- gallium zinc oxide (amorphous, 1 Ga per 1 Zn), Zn atom (neighbours O at 1.91, 1.98, 2.00 and 2.04 Å; nearest metal Ga at 3.11 Å; 2.27 Å from the defect) at interstitial H (charge +1; as a hydroxyl; nearest metals Zn at 2.3 Å, Ga at 2.3 Å, Zn at 2.4 Å, Ga at 2.6 Å and Ga at 2.6 Å): r²SCAN (remark: not checked against measurements; a learned potential made the glass; without the cell's charged background, about 0.2 eV higher per unit of positive charge; with the core hole its sign may differ) Zn 1s BE shift (initial state only) vs. mean Zn BE of the defect-free film 0.09 eV, Zn 1s binding energy shift in the initial-state approximation, relative to the same atom without the defect 0.38 eV
- Sc(Me-amd)Cp2 adsorbed on Al/Sc-terminated Al3Sc(111) precovered with 3.4 C2H5 per nm², 2.03 nm² cell, Me-amd: N,N'-dimethylacetamidinate: rev-vdW-DF2 (remark: this method missed its lab check on clean surfaces; it binds differently on the clean surface) E_ads − E_ads(clean surface), positive if weaker 0.44 eV
- InN (P63mc) with Te on 2.78% of the N sites (8.9×10²⁰ cm⁻³), periodic array of neutral dopants, at the undoped r2SCAN lattice, no spin-orbit coupling: LAK on r2SCAN geometries (remark: the same calculation in HSE06 missed its lab check) BM shift (undoped host, RBA, same electron density n) 1.673 eV, m*_e,opt of the undoped host in the RBA at matched carrier density 0.413 m_0, bare plasma frequency ω_p of the pristine host under rigid-band n-type doping to the same carrier density 1.72 eV
- [Te(C₄H₄O₆)(OH)₂] in water, seesaw, singlet, ligand bound by 1 alcohol O and 1 carboxyl O, protonated at alcohol O and carboxyl O; ligand, in any protonation state: L-tartrate: ωB97M-V/SMD//B3LYP-D4 with no outer waters HOMO eigenvalue -10.374 eV, lowest unoccupied MO energy (orbital may be spatially diffuse) -0.010 eV, ΔE_solv (continuum model) -169.0 kJ mol⁻¹, total dipole moment 11.31 D
- TiB2 [P6/mmm], F trapped at a vacancy of Ti, F next to 1 B: RPBE on rescaled r2SCAN geometries (remark: not checked against measurements) interstitial F–vacancy binding energy without zero-point correction (positive = attractive) 3.07 eV, F–vacancy binding energy (relative to interstitial F, positive for attraction, with r2SCAN ZPE correction) 3.09 eV
- rearrangement of adsorbed Ta(NH)I₃ to adsorbed Ta(HI)NI₂ on the N-terminated (101̄1) surface of ε-TaN: rev-vdW-DF2 (remark: this method missed its lab check; a pose with a barely broken bond is lower; the path's real top is probably higher; only an estimate, as no saddle converged) forward activation barrier from the adsorbed reactant 0.71 eV
- a shorted capacitor of polar (Pca21) Hf0.5Zr0.5O2 (001) between W(110) electrodes, 8 cation planes thick, ordered alloy, at +2% biaxial strain, bcc W strained to fit the film, abrupt single-domain model, polarization counted from cubic fluorite: TASK on r2SCAN+rVV10 geometries (remark: not checked against measurements) out-of-plane E-field in the film (negative if depolarizing) 3.9 MV/cm
- first intermediate (INT1) of the TaO(OH)₂-OTaO(OH)₂ + H₂PO₄⁻ reaction in water (Ta–O bond cleavage, cluster model of Ta₂O₅), 3 further explicit waters, etchant at 1 mol/L, a path on which the metal first binds the new group; at this point: with the bond whole and a new group other than water on the metal: ωB97M-V/SMD//B3LYP-D4 WBI of the Ta–O bond to the leaving group 0.87
- amorphous 3:2:1 indium-gallium-zinc oxide, In atom (bonded to 6 O at 2.10 to 2.43 Å), undefected host, quenched structure no. 7: LAK on r2SCAN geometries (remark: such values missed their lab check, which had only other elements; a learned potential made the glass) QCC C_Q for In-115 288 MHz
- rhombohedral Bi2Se3 [R-3m], interstitial Cl: r2SCAN+rVV10 nearest-neighbor Cl-Se distance (charge state +1) 2.64 Å
- Br solute atom at the Σ3 (111) symmetric tilt grain boundary about [11̄0] in fcc Cu, one impurity atom per 0.66 nm²: r²SCAN (remark: this method missed its lab check) E_seg at the most favorable segregation site, relative to a substitutional site in bulk Cu (negative if bound) 0.01 eV
- Al₂O₃-covered, cation-terminated In₀.₅Ga₀.₅As(001), Ga atom (bonded to 1 O at 1.83 Å and 2 As at 2.45 to 2.47 Å; 3.2 Å from the defect's centre; 0.6 Å into the In0.5Ga0.5As from the interface) at an O vacancy (charge +2; 0.8 Å into the amorphous Al2O3 from the interface) in a stack: r2SCAN ΔSCF on HSE06 geometries (remark: atoms' shifts narrowly missed their lab check; one small model of the interface; the alloy is an ordered stand-in; atoms move off their sites) Ga 2p core-level shift (CLS) referenced to the same atom in the defect-free cell 0.42 eV
- a single Nb adatom at an A step (with a square microfacet) of Co(0001): RPBE step-foot site energy referenced to the terrace -0.730 eV
- ordered Hf₀.₅Zr₀.₅O₂ [Pc, No. 7], defect pair of magnesium at the hafnium position and silicon at the hafnium position, polar orthorhombic phase, Hf and Zr in alternate (001) planes, charge -1, spin 1/2, about C1 symmetry, nucleus: Zr with 7 O at 2.10 to 2.22 Å, 2.15 Å from the atom with the most spin: PBEsol on HSE06 geometries (remark: this charge is never the stable one; the isotropic part is numerically unsure by about 3 MHz; the isotropic part lacks core polarization) a_iso(⁹¹Zr) 7.26 MHz
- TiN(111), with a full layer of NH in the places of the next N, reaction N-H* + SiH2Cl2 → N-SiH2Cl* + HCl (first ligand exchange), 0.93 nm² cell: rev-vdW-DF2//r2SCAN+rVV10 (remark: not checked against measurements) adsorption energy prior to reaction, negative for binding -0.31 eV, net reaction energy including product desorption, from separated reactants to separated products -0.40 eV, E(adsorbed products) − E(separated reactants), before desorption -0.66 eV, product desorption energy 0.27 eV
- HfO2 [Pca21], Mg on Hf's site, charge -1, spin 1/2, about C1 symmetry, nucleus: O with 1 Mg at 2.11 Å and 2 Hf at 2.24 to 2.26 Å, with the most spin: PBEsol on HSE06 geometries (remark: this charge is never the stable one; the electron may be partly the host's own) isotropic ¹⁷O HFCC -24.0 MHz, axial component of the ¹⁷O hyperfine tensor, (A∥ − A_iso)/2 -90.4 MHz, ¹⁷O quadrupolar coupling constant C_Q -9.59 MHz, site spin magnetisation (Voronoi-cell integration) 0.613 electrons